First-principles data

wurtzite AlN (P63mc), Ge on N's site, charge +1, spin 1, about Cs symmetry, nucleus: Al with 4 N at 1.86 to 1.93 Å, 4.71 Å from the atom with the most spin, mean of 2 alike / HSE06 (remark: the isotropic part lacks core polarization) / principal ²⁷Al hyperfine coupling of smallest magnitude 4.68 MHz / intermediate-magnitude principal value of the ²⁷Al hyperfine tensor 4.89 MHz / ²⁷Al principal hyperfine constant A_ii (largest in magnitude) 7.71 MHz